With BEEF-vdW, we obtain for tetragonal Ti<sub>3</sub>Co<sub>5</sub>Al<sub>2</sub> (P4/mmm) a density of states within about 0.2 eV of the Fermi level of 0.630 states/eV per atom, a spin polarisation near the Fermi level of 32.48 % and a largest spin moment on one atom of 1.005 μB.

Calculations on the (10-10) surface of ScNi2Sb (P63/mmc) (7.2 Å film) with PBEsol+DMFT yield a largest lasting moment of a d shell in the paramagnet of 0.103 μB, a largest instantaneous moment of a d shell of 0.972 μB and a mass enhancement of the quasiparticles of 1.284.

Calculations on Bi<sub>Se</sub> in a sheet of ScAgP<sub>2</sub>Se<sub>6</sub> (on 1 of 18 sublattice sites) with DFT-PBEsol (remark: doubtful) yield a work function of 4.98 eV.

With hybrid DFT (HSE06), we obtain for V<sub>Sb</sub> (q = 0) (site 2 of 3) in tetragonal Ga<sub>7</sub>As<sub>2</sub>Sb<sub>5</sub> (I-4m2) (28-atom supercell, elemental reference states) (remark: doubtful: it includes the strain energy of another functional's geometry) a defect formation energy of 3.29 eV.